compound & symmetry & case & theory & work function [eV] \\
\hline
Ir3Pt & P4/mmm & (110) face, film 7.7 angstroms in thickness & r²SCAN+SOC & 5.6 \\